First-principles data

With MACE-MPA-0 (machine-learned potential), we obtain for monoclinic Cu2Zn3HgB2Se8 (space group No. 5) an E_f of -0.32 eV atom⁻¹.

Calculations on tetragonal Y5Bi4S(001) surface (space group No. 87) (12.3 Å slab) with r2SCAN yield an electron work function of 3.53 eV.

Calculations on orthorhombic TiIr5 (space group No. 65) with rev-vdW-DF2 yield a DOS near E_F (about ±0.2 eV) of 0.830 states/eV per atom.

With r2SCAN, we obtain for tetragonal Ba2TaS2Se2(001) surface (space group No. 139) (16.1 Å slab) an electron work function of 3.19 eV.

With r2SCAN, we obtain for tetragonal Ti5Au2Al (space group No. 139) an a of 4.046 Å and a c-axis lattice parameter of 16.30 Å.

With PBEsol, we obtain for tetragonal Co3Pd(100) surface (space group No. 139) (5.4 Å slab) a magnetic moment per atom of 1.50 μB/atom.

Calculations on rhombohedral Co6Pd (space group No. 166) with MEAM (force field) (remark: without LO-TO splitting) yield an ω_max(Γ) of 314 cm⁻¹.

With HSE06, we obtain for Sr2SbBr (space group I41/amd) a calculated band-gap energy of 1.66 eV.

With HSE06, we obtain for substitutional vanadium on the Ca site in orthorhombic Ca2SnO4 (space group No. 55) (1/8 substitution) a substitution energy E_sub of 1.81 eV.

Calculations on lautite (CuAsS) with r2SCAN yield a DOS near E_F (about ±0.4 eV) of 0.072 states/eV per atom.

With HISS, we obtain for rhombohedral MgTiN2(11-20) surface (space group No. 166) (7.5 Å slab) (remark: doubtful: it includes the strain energy of another functional's geometry) a surface energy of 2.93 J m-2.

With PBEsol, we obtain for hexagonal MoGe2(11-20) surface (space group No. 180) (8.8 Å slab) a calculated band-gap energy of 0.00 eV. Experiment gives bulk MoGe2 (phase not stated) a band gap of 0 eV (metallic, no gap).

Calculations on a neutral vacancy on the Pt sublattice (VPt) (next to 12 Pt) in cubic IrPt7 (space group No. 225) (platinum-rich, 32 atoms/cell) with r2SCAN (remark: doubtful) yield a defect formation enthalpy ΔH_f of 0.36 eV.

With vdW-DF2, we obtain for tetragonal HfTiCoIn (space group No. 99) (remark: doubtful) a magnetic moment per atom of 0.21 μB/atom.

With r2SCAN, we obtain for the (001) surface of AuO (space group C2/c) (5.1 Å film) an EA of 6.02 eV.

With PBEsol+DMFT, we obtain for trigonal WTi2SiC4 (space group No. 156) a long-time d-shell moment in the paramagnet (maximum over sites) of 0.098 Bohr magnetons and a max. d-shell μ_inst of 1.493 Bohr magnetons.

With HSE06, we obtain for monoclinic Rb2TeBr3ClI2 (space group No. 8) a calculated band-gap energy of 2.52 eV.

Calculations on tetragonal LaZnPO(101) surface (space group No. 129) (10.9 Å slab) with r2SCAN+D3(BJ) yield an ionization potential of 2.92 eV.

Calculations on a sheet of V2S (space group P4/nmm) (2 layers) with r2SCAN+D3(BJ) yield a mean nearest-neighbour (NN) spacing of 2.406 Å, a thickness d from the bottommost to the topmost atom of 15.21 Å and an avg. interlayer spacing of 8.867 Å.

With HSE06+D3(BJ), we obtain for a 2D sheet of rhombohedral Lu2PbCl2 (space group No. 166) (1L nanosheet) a calculated band-gap energy of 0.26 eV.

With BLYP, we obtain for a neutral Hg vacancy (site 3 of 3) in Hg3Zn2SeTe4 (space group Imm2) (30-atom cell, from the pure elements) (remark: doubtful: it includes the strain energy of another functional's geometry) a defect formation enthalpy ΔH_f of 0.77 eV.

Calculations on Ni substituting for Co in Ca2CoCuN2 (space group Pmmm) (1 in 4) with r2SCAN+rVV10 (remark: doubtful: it includes the strain energy of another functional's geometry) yield a substitution energy E_sub of -0.07 eV.

With PBEsol+DMFT, we obtain for hexagonal Nb2Fe3Si (space group No. 194) a long-time d-shell moment in the paramagnet (maximum over sites) of 0.848 Bohr magnetons and a max. d-shell μ_inst of 1.923 Bohr magnetons.

Calculations on a film with its surfaces parallel to the (110) planes of MgRuGa (thickness: approx. 14 Å) with HSE06 yield a calculated band-gap energy of 0.00 eV.

With HSE06, we obtain for a neutral vacancy on the Sb sublattice (VSb) in tetragonal Al7As5Sb2 (space group No. 119) (calculated in a cell of 28 atoms) a calculated largest energy gap near the Fermi level of 0.617 eV and a calculated energy separation between the highest filled and lowest empty states of 0.000 eV.

With r2SCAN, we obtain for Mo substituting for Y in YB4 (space group P4/mbm) (1 in 8) a substitution energy E_sub of 5.20 eV.

Calculations on a neutral Mo-on-V antisite in V2WMoS8 (space group P-6m2) (36-atom cell, from the pure elements) with r2SCAN+D3(BJ)-ATM yield a defect formation enthalpy ΔH_f of 0.52 eV.

Calculations on monoclinic Al4S4TeSe (space group No. 8) with vdW-DF-cx yield a calculated band-gap energy of 0.94 eV.

With HISS, we obtain for neutral antisite N on the S sublattice (NS) in monoclinic PbC2N2S2 (space group No. 15) (calculated in a cell of 28 atoms) a calculated energy separation between the highest filled and lowest empty states of 2.208 eV, a total magnetization of the cell of 1 Bohr magnetons and a maximum local spin moment of 0.301 Bohr magnetons.

With HSE06, we obtain for the (100) facet of cherepanovite (RhAs) (14.1 Å slab) a DOS near E_F (about ±0.2 eV) of 0.319 states/eV per atom.

Calculations on substitutional vanadium on the Nb site (site 1 of 3) in trigonal Ta5Nb3C2N2 (space group No. 156) (1/12 substitution) with r2SCAN yield a substitution energy E_sub of 0.35 eV.

Calculations on orthorhombic Au5Ag4In2 (space group No. 55) with HSE06 yield a DOS near E_F (about ±0.4 eV) of 0.240 states/eV per atom.